DFT results

PBE gives Ni2P (dinickel phosphide) (P-62m) (ε = -3.6% along [0001], all other strain components zero) (remark: doubtful) a strain-induced change in total energy of 10.99 meV atom⁻¹.